Simulation summary

Crystal, Space group, Case, Functional, Result
tetragonal YNpSb₂, "P4/mmm, #123", -, DFT (r2SCAN), magnetic moment per atom 0.99 μB/atom
Sr2Ca6Ir, Fm-3m, -, TM, electronic DOS in a window of about ±0.4 eV centered on the Fermi energy 0.928 states/eV per atom
tetragonal Ba₂MgCu₂, "P4/mbm, #127", "Mn_Cu, 25% Mn doping", DFT-PBEsol, electronic DOS in a window of about ±0.4 eV centered on the Fermi energy 0.854 states/eV per atom; spin polarisation near the Fermi level -21.76 %; total spin magnetic moment of the cell 3.611 μB; highest spin moment of any atom 3.809 μB
Ti2In5, P4/mbm, -, TM, electronic DOS in a window of about ±0.4 eV centered on the Fermi energy 0.678 states/eV per atom
Fe2CoGe, F-43m, "Rh substituting for Fe (next to 4 Fe and 4 Ge), 1 in 16", DFT (r2SCAN), cell length a 5.711 angstrom; avg. dopant–NN distance (8 neighbors) 2.535 angstrom; ΔV/V (per-atom volumes) 1.163 %
triclinic Ge₃Si₁₁C₂, "P1, #1", -, GFN1-xTB (tight binding), electronic DOS in a window of about ±0.4 eV centered on the Fermi energy 0.144 states/eV per atom
tetragonal SrIr₂SnSb, "P4/nmm, #129", "As_Sn, 25% As doping", DFT-PBEsol, electronic DOS in a window of about ±0.4 eV centered on the Fermi energy 0.553 states/eV per atom
monoclinic CaZnP, "C2/m, #12", "(110)-oriented surface, 11.2 Å thick film", DFT-PBEsol, WF 3.75 eV